Simulation summary

[PBEsol + harmonic transition-state theory on rescaled r2SCAN geometries and vibrations] CoAl (Pm-3m, cubic), sulfur interstitial migration, exposed to H2S and H2 at 1 bar each, extrapolated from infinite dilution, ignoring compound formation (remark: not checked against measurements; run without spin, though r2SCAN would give the crystal moments; the small cell strains the interstitial, raising its energy; the small cell strains the saddle, raising its energy): log₁₀[Φ/(atoms m⁻¹ s⁻¹)] at 100 °C = -59.4, log₁₀[Φ/(atoms m⁻¹ s⁻¹)] at 400 °C = -24.1, log₁₀[Φ/(atoms m⁻¹ s⁻¹)] at 800 °C = -7.6